Computed values

Formula & Space group & System & Theory & Occupied surface-state energy referenced to the valence band top [eV] & Depth of empty surface states below the conduction band minimum [eV] & Average surface stress (f$_{xx}$ + f$_{yy}$)/2 (positive in tension) [N/m] \\
\hline
Ti$_{2}$Pt$_{2}$GaSb & #122 & (101) surface, outermost layer half a layer of Pt, subsurface TiSb, Pt and TiGa & DFT-r2SCAN & 0.24 & 0.49 & 2.1 \\